DFT-LDA run on Sc3TiIn4 (I4/mmm) finished: average DOS within approximately ±0.2 eV of the Fermi level = 1.161 states/eV per atom, DOS spin polarization near E_F = -7.19 %, largest single-site spin moment (m_max) = 0.391 μB
DFT (PBEsol) run on monoclinic NbRh (P2/m), external pressure of 3 GPa finished: average DOS within approximately ±0.2 eV of the Fermi level = 0.979 states/eV per atom
WC run on tetragonal Zr5Li (P4/mmm) finished: average DOS within approximately ±0.2 eV of the Fermi level = 1.177 states/eV per atom
DFT-LDA run on orthorhombic TiNb3B4 (Pmm2) finished: average DOS within approximately ±0.2 eV of the Fermi level = 0.282 states/eV per atom
SCAN run on BaZn2Al3 (P6/mmm) finished: average DOS within approximately ±0.2 eV of the Fermi level = 0.395 states/eV per atom
vdW-DF-C09 run on cubic NiCu2Al (F-43m) finished: average DOS within approximately ±0.2 eV of the Fermi level = 0.392 states/eV per atom, mean Fermi speed = 8.248 10⁵ m/s
HSE06 hybrid DFT run on orthorhombic Ir4Ni (Immm) finished: average DOS within approximately ±0.2 eV of the Fermi level = 0.762 states/eV per atom, G_VRH = 197.8 GPa, polycrystalline Young's modulus (Hill) = 502.0 GPa, ν (Hill average) = 0.269, aggregate compressional wave velocity V_P = 5.514 km s⁻¹, transverse sound velocity v_t of the polycrystalline aggregate = 3.101 km s⁻¹
DFT (PBEsol) run on HfGe2 (Fddd), on the lattice of TiGe2 finished: average DOS within approximately ±0.2 eV of the Fermi level = 0.273 states/eV per atom
AM05 run on tetragonal CaIrSn (P4/nmm), external pressure of 3 GPa finished: average DOS within approximately ±0.2 eV of the Fermi level = 0.469 states/eV per atom
AM05 run on Ti3HfC2N2 (Cmmm), on the lattice of Ti3NbC2N2 finished: average DOS within approximately ±0.2 eV of the Fermi level = 0.307 states/eV per atom
DFT-LDA run on cubic VMnIn2 (F-43m) (remark: doubtful) finished: average DOS within approximately ±0.2 eV of the Fermi level = 0.627 states/eV per atom, mean Fermi speed = 2.781 10⁵ m/s, DOS spin polarization near E_F = -46.35 %, largest single-site spin moment (m_max) = 2.340 μB
r2SCAN meta-GGA run on monoclinic Ti2Nb2N3 (C2/m) finished: average DOS within approximately ±0.2 eV of the Fermi level = 0.463 states/eV per atom
DFT-LDA run on tetragonal AuPdSn (P4/nmm) finished: average DOS within approximately ±0.2 eV of the Fermi level = 0.470 states/eV per atom
WC run on isoferroplatinum (FePt3), (001) plane strained biaxially by -0.8% (remark: not the ground state) finished: average DOS within approximately ±0.2 eV of the Fermi level = 1.159 states/eV per atom, mean Fermi speed = 3.024 10⁵ m/s, DOS spin polarization near E_F = -39.24 %, largest single-site spin moment (m_max) = 3.146 μB [measured: unstrained FePt3 (Pm-3m): ordered moment = 3.3 μB (for Fe)]
HSE06 hybrid DFT run on trigonal GaAl2PBi2 (P3m1), fixed GaAl2PSb2 cell finished: average DOS within approximately ±0.2 eV of the Fermi level = 0.039 states/eV per atom
r2SCAN meta-GGA run on LaGa3Al2 (P-3m1) finished: average DOS within approximately ±0.2 eV of the Fermi level = 0.307 states/eV per atom, ρλ perpendicular to the c-axis = 13.78 10⁻¹⁶ Ω m²
GAM run on tetragonal Zr2ReRh (P4/mmm), fixed Zr2FeRh cell finished: average DOS within approximately ±0.2 eV of the Fermi level = 0.337 states/eV per atom
DFT-LDA run on monoclinic Ga2InSbTe6 (Cm) finished: average DOS within approximately ±0.2 eV of the Fermi level = 0.127 states/eV per atom
HSE06 hybrid DFT run on cubic ZnLa3O (Pm-3m), fixed MgLa3O cell (remark: doubtful) finished: average DOS within approximately ±0.2 eV of the Fermi level = 0.571 states/eV per atom
HSE06 hybrid DFT run on GaSb3STe5 (R3m), at 1 GPa finished: average DOS within approximately ±0.2 eV of the Fermi level = 0.067 states/eV per atom
HSE12s run on Ti8Hg (I4/mmm) finished: average DOS within approximately ±0.2 eV of the Fermi level = 0.669 states/eV per atom
vdW-DF2 run on tetragonal Mg5Zr3 (I4/mmm) finished: average DOS within approximately ±0.2 eV of the Fermi level = 1.128 states/eV per atom
r²SCAN+rVV10 run on CrCu2Pd (P4/mmm) finished: average DOS within approximately ±0.2 eV of the Fermi level = 0.456 states/eV per atom, mean Fermi speed = 4.434 10⁵ m/s, DOS spin polarization near E_F = 63.02 %, largest single-site spin moment (m_max) = 3.602 μB
HSE06 hybrid DFT run on tetragonal ZrTiAg (I4mm), ε_[100] = -1%, uniaxial finished: average DOS within approximately ±0.2 eV of the Fermi level = 0.374 states/eV per atom, mean Fermi speed = 5.002 10⁵ m/s, E_strained − E_unstrained = 0.751 meV atom⁻¹, σ (uniaxial, tension positive) = -1.245 GPa
r2SCAN meta-GGA run on Cu3Ti-type Cu3Sn, (001) plane strained biaxially by +1.6% finished: average DOS within approximately ±0.2 eV of the Fermi level = 0.247 states/eV per atom, E_strained − E_unstrained = 3.236 meV atom⁻¹, direction-averaged in-plane stress σ_ip (positive for tension) = 2.099 GPa
r2SCAN meta-GGA run on NbRu2Al (Fm-3m), +1.6% uniaxial strain along [001], other dimensions held finished: average DOS within approximately ±0.2 eV of the Fermi level = 0.042 states/eV per atom, E_strained − E_unstrained = 4.930 meV atom⁻¹, σ (uniaxial, tension positive) = 6.666 GPa
WC run on AgPdGa (P-6m2) finished: average DOS within approximately ±0.2 eV of the Fermi level = 0.340 states/eV per atom, mean Fermi speed = 8.923 10⁵ m/s
PBEsol+SOC run on tetragonal NbW2Ir3 (P4/mmm) finished: average DOS within approximately ±0.2 eV of the Fermi level = 0.639 states/eV per atom
LAK run on orthorhombic Zr2MoN (Immm) finished: average DOS within approximately ±0.2 eV of the Fermi level = 0.667 states/eV per atom, mean Fermi speed = 2.893 10⁵ m/s
r2SCAN meta-GGA run on In4NP3 (R3m), +1% biaxial strain in the (0001) plane (remark: doubtful: the average over energy may be far from the value at the Fermi level itself, and can even change the other way) finished: average DOS within approximately ±0.2 eV of the Fermi level = 0.043 states/eV per atom
SCAN+rVV10 run on tetragonal PtRh3 (P4/mmm) finished: average DOS within approximately ±0.2 eV of the Fermi level = 1.207 states/eV per atom, mean Fermi speed = 4.570 10⁵ m/s
DFT-LDA run on hexagonal La2InN (P63/mmc) finished: average DOS within approximately ±0.2 eV of the Fermi level = 1.081 states/eV per atom